First-principles data

At the r²SCAN level, the (0001) surface of Hf2Mo3N6 (P63/mcm) shows a specific surface energy of 2.05 J/m^2.
According to r2SCAN+rVV10, ZnRb2O2 (110) (Ibam, orthorhombic) (remark: may be polar) has a specific surface energy of 0.98 J/m^2.
At the r²SCAN level, La3BSb (310) (Pm-3m, cubic) shows a specific surface energy of 0.81 J/m^2.
At the r²SCAN level, Rh3Ni2La (11-22) (P6/mmm, hexagonal) (no spin) shows a specific surface energy of 2.10 J/m^2.
According to r²SCAN, L21 InAg2Sc (211) has a specific surface energy of 1.24 J/m^2.
At the GGA-PBEsol level, Zr4N5H (001) (Cm, monoclinic) shows a specific surface energy of 1.09 J/m^2.
According to r²SCAN, the (11-22) surface of La3Y2Ge3 (P63/mcm) has a specific surface energy of 0.93 J/m^2.
According to r²SCAN, Ta15BiAg16O48 (01-12) (R-3, rhombohedral) has a specific surface energy of 1.01 J/m^2.
According to r2SCAN+rVV10, V5CuBiAg5Cs12Te24 (001) (P1, triclinic) has a specific surface energy of 0.17 J/m^2.
According to r2SCAN+rVV10, Pt2Ra (10-11) (P6/mmm, hexagonal) has a specific surface energy of 1.12 J/m^2.
At the r2SCAN+rVV10 level, AlGaSe3 (10-17) (R3m, rhombohedral) shows a specific surface energy of 0.56 J/m^2.
According to r2SCAN+rVV10, the (10-13) surface of HoErHfB6 (P6mm) has a specific surface energy of 2.59 J/m^2.
At the r²SCAN level, Ta3TiSi2 (101) (P21/m, monoclinic) shows a specific surface energy of 2.57 J/m^2.
According to r²SCAN, AlNiLa4 (211) (F-43m, cubic) has a specific surface energy of 0.89 J/m^2.
At the r2SCAN+rVV10 level, HgCuTeI (011) (Pmma, orthorhombic) shows a specific surface energy of 0.28 J/m^2.
At the r²SCAN level, the (121) surface of Ti3Ni4Si4 (Immm) (no spin) shows a specific surface energy of 1.97 J/m^2.
According to r²SCAN, InRu3Sc4 (100) (P4/mmm, tetragonal) has a specific surface energy of 1.59 J/m^2.
At the GGA-PBEsol level, MoWZr (001) (Imma, orthorhombic) shows a specific surface energy of 3.15 J/m^2.
According to r²SCAN, Hf2Pb3O10 (150) (Pca21, orthorhombic) has a specific surface energy of 1.24 J/m^2.
According to r²SCAN, CuPd6Ni35Ta14 (001) (Pm, monoclinic) (no spin) has a specific surface energy of 1.77 J/m^2.
At the r²SCAN level, Al2PdRh (112) (Pmma, orthorhombic) shows a specific surface energy of 1.56 J/m^2.
At the r²SCAN level, the (11-22) surface of FeV3N4 (P63/mmc) shows a specific surface energy of 2.87 J/m^2.
According to r²SCAN, AlNb4 (111) (Fmmm, orthorhombic) has a specific surface energy of 2.33 J/m^2.
According to r2SCAN+rVV10, Re2W3Ta2Sc2 (11-22) (P-3m1, trigonal) has a specific surface energy of 3.14 J/m^2.